Simulation summary

a (0001)-oriented rhombohedral Nb6Ni16Ge3As4 surface (#166) (without spin polarization) was studied in r²SCAN, where its γ_surf equals 1.87 J/m².

Gd(C2H3O2)2(HCO2)·2H2O (P21/m) was studied in r2SCAN+rVV10 (remark: the magnetic order is undecided), where its largest atom-resolved magnetic moment equals 6.88 μ_B, its magnetic polarization J equals 0.35 T and its FM stabilisation energy against the most favourable competing order equals 0.0 meV per magnetic atom.

Within r²SCAN, monoclinic ZnB2O4 (zinc metaborate) (#15) is found to have a magnetization M of 0.00 μB/atom.

The (0001) surface of Ti4C3Sb (P63/mmc) was studied in r²SCAN, where its work function φ equals 5.21 eV.

An O_i center in C40 niobium disilicide was studied in r²SCAN, where its O–host binding energy for a single guest atom equals 0.43 eV and its relaxation volume Ω_rel of an interstitial oxygen atom equals 7.5 Å^3.

Within PBEsol, orthorhombic ZrFe24Ni23 (#69) is found to have a volume of 11.0 A^3/atom.

Within r2SCAN+D4, trigonal V2O5 (divanadium pentoxide) (#150) is found to have a theoretical density of 2.41 g/cm3 and an energy relative to competing phases of 84 meV atom⁻¹. Experiment gives V2O5 (orthorhombic, Pmmn) a density of 3.36 g/cm³.

Within r²SCAN, a (10-14)-oriented rhombohedral AgAuAl2O4 surface (#166) is found to have an ionisation energy of 4.44 eV.